Task: estimate the optB88-vdW//r²SCAN+rVV10 result for the reaction O-H* + HfCpCl3 → O-Hf(C5H5)Cl2* + HCl (HfCpCl3 = trichloro(cyclopentadienyl)hafnium) on amorphous Ta2O5 with 4.7 OH per nm² (1.27 nm² cell) (remark: r2SCAN+rVV10 missed its lab check on barriers; one patch of a glass that a learned potential made; other bonds change too; the slab has a lower form).
Answer: energy of the transition state with respect to the separated reactants -1.14 eV

Task: estimate the rev-vdW-DF2//r²SCAN+rVV10 result for the reaction Ru(dmbd)(CO)3 → Ru(dmbd)(CO)2* + CO (Ru(dmbd)(CO)3 = tricarbonyl(2,3-dimethylbutadiene)ruthenium) at a full inhibitor layer of bis(dimethylamino)dimethylsilane (bound by SiMe2(NMe2)2 + H* → SiC4H12N* + C2H7N; 0.7 per nm²) on methylated amorphous SiO2 (a model of SiOCH), with 2.8 Si-CH3 and 1.4 OH per nm² (1.45 nm² cell) (remark: not checked against measurements; from a constrained structure, not a true saddle; one patch of a glass that a learned potential made; the constraint may raise the top; the slab may have a lower form; the true top may be higher).
Answer: energy of the transition state with respect to the separated reactants 2.41 eV, Ea from the adsorbed state 2.95 eV and change in transition-state energy due to the inhibitor (inhibited − uninhibited, most favorable site on each) 1.43 eV

Q: What does HSE06-D3(BJ)//r²SCAN+rVV10 give for the reaction O-AlMe2* + O3 → O-AlMe(OOOMe)* (oxidant's insertion; following O-H* + AlMe3 → O-AlMe2* + CH4; the grafted Al is bonded to one O and one OH of the surface) on hydroxylated α-Al2O3(0001), with 15.3 bridging OH per nm² (1.37 nm² cell) (remark: not checked against measurements; a barrierless path may exist; a lower path may exist; a spin crossing wasn't calculated; its electronic state is in doubt; one determinant describes ozone poorly)?
A: The ETS − E(separated reactants) is -1.00 eV and the energy barrier of the reverse step is 2.49 eV.

Q: What does rev-vdW-DF2//r²SCAN+rVV10 give for the reaction Hf(NMe2)4 → Hf(NMe2)3* + NMe2* (Hf(NMe2)4 = tetrakis(dimethylamido)hafnium) at a full inhibitor layer of thiophene (bound by thiophene → C4H4S*; 2.5 per nm²) on bare Ru(0001) surface (1.57 nm² surface unit cell) (remark: not checked against measurements; from a constrained structure, not a true saddle)?
A: The energy of the transition state with respect to the separated reactants is 1.90 eV, the Ea from the adsorbed state is 2.70 eV and the change in transition-state energy due to the inhibitor (inhibited − uninhibited, most favorable site on each) is 4.46 eV.

Task: estimate the optB88-vdW//r²SCAN+rVV10 result for the reaction [C5H7O2]* + Hf(MeCp)2Me(OMe) → Me* + [C5H7O2]Hf(MeCp)2(OMe)* (Hf(MeCp)2Me(OMe) = methoxo(methyl)bis(methylcyclopentadienyl)hafnium) at a full inhibitor layer of acetylacetone (enol) (bound by Hacac → C5H7O2* + ½ H2; 2.7 per nm²) on bare W(110) surface (1.48 nm² surface unit cell) (remark: not checked against measurements; an unconfirmed saddle).
Answer: energy of the transition state with respect to the separated reactants 1.90 eV and Ea from the adsorbed state 2.88 eV

Task: estimate the optB88-vdW//r²SCAN+rVV10 result for the reaction [C5H7O2]* + Mo(CO)6 → [C5H7O2]Mo(CO)5* + CO at a full inhibitor layer of acetylacetone (enol) (bound by Hacac + NH2* → C5H7O2* + NH3; 3.4 per nm²), less one molecule per cell, on amorphous Si3N4 film surface with NH2 and NH site densities of 4.3 and 4.3 nm⁻², respectively (1.16 nm² surface unit cell) (remark: not checked against measurements; an unconfirmed saddle; its edge-sharing tetrahedra may be unusually reactive; one patch of a glass that a learned potential made; the slab has a lower form).
Answer: energy of the transition state with respect to the separated reactants 0.35 eV and Ea from the adsorbed state 1.24 eV

Q: What does rev-vdW-DF2//r²SCAN+rVV10 give for the reaction [C5H7O2]* + MoF6 → F* + [C5H7O2]MoF5* at a full inhibitor layer of acetylacetone (enol) (bound by Hacac → C5H7O2* + ½ H2; 3.4 per nm²) on bare TiN(100) (1.78 nm² cell) (remark: not checked against measurements; from a constrained structure, not a true saddle; its electronic state is in doubt)?
A: The energy of the transition state with respect to the separated reactants is 1.47 eV.

Q: What does r²SCAN+rVV10 give for the reaction RuO4 → RuO4* (between the inhibitors) at a full inhibitor layer of butanoic acid (bound by nPrCOOH → C4H7O2* + ½ H2; 6.1 per nm²), less one molecule per cell, on bare Cu(111) surface (1.48 nm² surface unit cell) (remark: not checked against measurements; the inhibitors move aside, over an unknown barrier; the top may be a constrained point on the way into the layer)?
A: The energy of the transition state with respect to the separated reactants is -0.84 eV.

Q: What does optB88-vdW//r²SCAN+rVV10 give for the reaction MoO2Cl2 → MoO2Cl* + Cl* on bare Pt(111) surface (1.07 nm² surface unit cell) (remark: r2SCAN+rVV10 missed its lab check on barriers; a higher saddle may lie on the way; a lower path may exist; its electronic state is in doubt)?
A: The energy of the transition state with respect to the separated reactants is -1.11 eV.

Task: estimate the rev-vdW-DF2//r²SCAN+rVV10 result for the reaction [C5H7O2]* + Hf(MeCp)2Me(OMe) → Me* + [C5H7O2]Hf(MeCp)2(OMe)* (Hf(MeCp)2Me(OMe) = methoxo(methyl)bis(methylcyclopentadienyl)hafnium) at a full inhibitor layer of acetylacetone (enol) (bound by Hacac + OH* → C5H7O2* + H2O; 3.3 per nm²) on amorphous HfO2 film surface with an areal OH density of 6.7/nm² (1.19 nm² surface unit cell) (remark: not checked against measurements; an unconfirmed saddle; one patch of a glass that a learned potential made).
Answer: energy of the transition state with respect to the separated reactants 1.48 eV and Ea from the adsorbed state 2.15 eV

Q: What does PBE0-D3(BJ) on r²SCAN+rVV10 geometries give for the reaction Si-O + HF → Si-F + H-O of one molecule with one Si-O bond in amorphous carbon-doped silicon oxide (SiCOH) with a methyl/Si molar ratio of one third (represented by Si30C10O55H30) (cleavage of one 1.63 Å bond chosen for a low-lying product, between an attacked Si bonded to 3 O and 1 C and a leaving O bridging 2 Si at an angle of 151°) (remark: barely checked against measurements; the glass is a bond-switching model; probably about 0.2 eV too low, to judge by coupled cluster on molecules)?
A: The reaction barrier measured from the free molecule and the empty glass is 0.86 eV and the barrier to reaction from the molecule's energetically most favourable state beside the bond is 0.85 eV.

Q: What does r²SCAN+rVV10 give for the reaction [C5H13O2Si]* + Ru(tmm)(CO)3 → [C5H13O2Si]Ru(tmm)(CO)2* + CO (Ru(tmm)(CO)3 = tricarbonyl(trimethylenemethane)ruthenium) at a full inhibitor layer of trimethoxy(propyl)silane (bound by Si(nPr)(OMe)3 + H* → SiC5H13O2* + CH4O; 2.3 per nm²), less one molecule per cell, on hydroxylated monoclinic ZrO2 (-111) surface with a bridging OH density of 4.5 nm⁻² (1.33 nm² surface unit cell) (remark: not checked against measurements; from a constrained structure, not a true saddle)?
A: The energy of the transition state with respect to the separated reactants is 2.50 eV and the Ea from the adsorbed state is 3.60 eV.

Task: estimate the rev-vdW-DF2//r²SCAN+rVV10 result for the reaction [C4H9O3P]H* + HfCl4 → [C4H9O3P]HfCl3* + HCl at a full inhibitor layer of butylphosphonic acid (bound by BuPO3H2 + OH* → PC4H10O3* + H2O; 3.4 per nm²) on amorphous MoO3 with 4.1 OH per nm² (a model of molybdenum's native oxide) (1.46 nm² cell) (remark: not checked against measurements; from a constrained structure, not a true saddle; one patch of a glass that a learned potential made).
Answer: energy of the transition state with respect to the separated reactants -0.80 eV

Q: What does r²SCAN on r²SCAN+rVV10 geometries give for the reaction B-O + H2O → B-OH + H-O of one molecule with one B-O bond in borosilicate glass with an atomic ratio B:Si = 4:15 (modeled as Si30B8O72) (one representative 1.36 Å B–O bond in a 150° B–O–Si linkage, with 3 O ligands on the attacked B and 1 B and 1 Si on the leaving O) (remark: barely checked against measurements; the glass is a bond-switching model; probably about 0.2 eV too low, to judge by coupled cluster on molecules)?
A: The reaction barrier measured from the free molecule and the empty glass is 0.75 eV and the barrier to reaction from the molecule's energetically most favourable state beside the bond is 1.12 eV.

Task: estimate the RPBE//r²SCAN+rVV10 result for the reaction InCp → C5H4In* + H* (by C-H scission; InCp = (cyclopentadienyl)indium) on bare Mo(110) surface (1.12 nm² surface unit cell) (remark: r2SCAN+rVV10 missed its lab check on barriers; a higher saddle may lie on the way).
Answer: energy of the transition state with respect to the separated reactants -0.47 eV